formula	symmetry	method	average net Bader charge per Ho atom [e]	average net Bader charge per N atom [e]	average net Bader charge per S atom [e]
Ho4N2S3	#12	r²SCAN	1.95	-1.79	-1.40